Crystal	Symmetry	Method	Sr a-axis RMS displacement at 298 K [Å]	r.m.s. amplitude of vibration of strontium parallel to the b axis at 298 K [Å]	Root-mean-square displacement of strontium along the c axis at 298 K [Å]	Ni a-axis RMS displacement at 298 K [Å]	r.m.s. amplitude of vibration of nickel parallel to the b axis at 298 K [Å]	Root-mean-square displacement of nickel along the c axis at 298 K [Å]
Sr2Ni(BO3)2	C2/m	r2SCAN+U	0.070	0.079	0.089	0.076	0.065	0.075